DFT results

When Ga3AlAs2Sb2 (space group Cmm2) is calculated with HISS, the computed band gap is 1.03 eV. We ran PET-MAD-S 1.6 (machine-learned potential) on V2GaC (space group R-3m) and found that its volume is 11.9 Å³/atom. When In5PN2Sb2 (space group C2/m) is calculated with DFT-PBEsol, the density of states within about 0.2 eV of the Fermi level is 0.300 states/eV per atom, the shear modulus (Hill average) is 20.90 GPa, the Young's modulus (Hill average) is 57.22 GPa, the Poisson's ratio (Hill average) is 0.369, the longitudinal speed of sound in a polycrystal is 3.720 km/s and the transverse speed of sound in a polycrystal is 1.695 km/s. When V2CuAl (space group P4/mmm) is calculated with DFT-PBEsol, the lowest optical phonon at the zone centre (negative if imaginary) is 186.0 cm⁻¹, the resistivity from phonons at 300 K (in the basal plane) is 15.97 μΩ cm, the resistivity from phonons at 300 K (along c) is 61.84 μΩ cm, the electron-phonon coupling constant λ is 0.442 and the electrons' mean free path at 300 K is 4.360 nm. We ran DFT-r2SCAN on Sn5S2Se2Te (space group R3m) and found that its formation energy is -0.37 eV/atom. We ran PET-MAD-S 1.6 (machine-learned potential) on Mg3Hg2ZnS6 (space group P3m1) and found that its bulk modulus is 59 GPa. We ran EAM (force field) on Ti2Co3Al (space group Cmmm) (remark: without LO-TO splitting) and found that its highest zone-center phonon is 308 cm-1. When SbSO (space group I4/mmm) (+1% uniaxial strain along [110]) is calculated with PET-MAD-S 1.6 (machine-learned potential), the energy relative to the unstrained cell is 0.875 meV/atom and the uniaxial stress, positive in tension is 1.666 GPa.